Calculated properties

When ZrZnAs2 (Pmmn) is calculated with DFT (r2SCAN), the enthalpy of formation is -0.72 eV per atom.
We ran HSEsol on the magnesium zinc oxide Mg₂ZnO₃ (#62) and found that its enthalpy of formation is -2.43 eV per atom.
We ran DFT (r2SCAN) on Nb₂Ni₇ intermetallic (#12) and found that its enthalpy of formation is -0.22 eV per atom.
When Ti₂CuAu₂ intermetallic (#139) is calculated with DFT (r2SCAN), the enthalpy of formation is -0.34 eV per atom.
When Fe₂PdAu intermetallic (#99) is calculated with DFT (r2SCAN), the enthalpy of formation is -0.05 eV per atom.
When Pb16PdZr4Ti11O48 (I4mm) is calculated with r²SCANh, the enthalpy of formation is -2.46 eV per atom.
When Hf3ZrO8 (P1) is calculated with DFT (r2SCAN), the enthalpy of formation is -3.77 eV per atom.
We ran r²SCAN+D4 on the niobium sulfide Nb₄S₉ (#160) and found that its enthalpy of formation is -1.05 eV per atom.
When In₁₄MnMgLiAs₁₆ (#5) is calculated with DFT (r2SCAN), the enthalpy of formation is -0.40 eV per atom.
When the hafnium tin oxide HfSn₃O₈ (#13) is calculated with DFT (r2SCAN), the enthalpy of formation is -2.33 eV per atom.
We ran HSEsol on the barium indium tin phosphide Ba₂₃In₁₆SnP₃₂ (#3) (no spin) and found that its enthalpy of formation is -0.91 eV per atom.
When Ga₂Mg₃BaGe₂O₁₀ClF (#4) is calculated with DFT (r2SCAN), the enthalpy of formation is -2.54 eV per atom.
When LiSc₄Zn₃ intermetallic (#139) is calculated with DFT (r2SCAN), the enthalpy of formation is -0.28 eV per atom.
When the lithium zinc tin sulfide Li₂ZnSnS₄ (#12) is calculated with r²SCAN+rVV10, the enthalpy of formation is -0.93 eV per atom.
We ran DFT (r2SCAN) on Cu2In2TeS3 (C2) and found that its enthalpy of formation is -0.55 eV per atom.
When Sc2ZrPb3B4 (P-6m2) is calculated with DFT (r2SCAN), the enthalpy of formation is -0.60 eV per atom.
When Cd₁₅Hg₁₁Te₂₀Se₆ (#160) is calculated with r²SCAN+rVV10, the enthalpy of formation is -0.38 eV per atom.
We ran DFT (r2SCAN) on the lutetium tungsten technetium oxide Lu₁₅W₈TcO₄₈ (#1) and found that its enthalpy of formation is -3.18 eV per atom.
We ran hybrid DFT (HSE06) on Ba2HfO4 (I4/mmm) and found that its enthalpy of formation is -3.23 eV per atom.
When Cs2Rb (P42/mnm) is calculated with DFT (r2SCAN), the enthalpy of formation is 0.00 eV per atom.
When Ti₂B₂C (#166) is calculated with DFT (r2SCAN), the enthalpy of formation is -1.05 eV per atom.
When the cesium neodymium terbium telluride Cs₂NdTbTe₄ (#13) is calculated with DFT (r2SCAN), the enthalpy of formation is -1.68 eV per atom.
When MoTeO6 (R-3) is calculated with DFT (r2SCAN), the enthalpy of formation is -1.45 eV per atom.
We ran DFT (r2SCAN) on the yttrium niobium oxide Y₅Nb₂O₁₂ (#12) and found that its enthalpy of formation is -3.59 eV per atom.